Calculated properties

Within DFT (PBEsol), Y3TiN (Pm-3m) is found to have a bulk modulus K of 85 GPa.